PBEsol ΔSCF on r2SCAN+rVV10 geometries run on α-cristobalite SiO2(101) with 4.9 single silanols per nm², C atom (in C4H13MoN2; bonded to 3 H and N; 1.8 Å above the adsorbate-free surface's top heavy atom; one of 2 alike) of the adsorbed product of the step O-Mo(NMe2)3* → O-MoH(NMe2)2* + MeN=CH2 (earlier: Mo(NMe2)4 binds at O-H and loses NMe2 as HNMe2), coverage 0.61 per nm² (remark: its lab check passed, but had no case like this; not fully relaxed in its magnetic state; the product may have lower forms) finished: core-level C 1s binding energy (from the vacuum level of the adsorbate-free surface, calibrated to one measured line) = 290.78 eV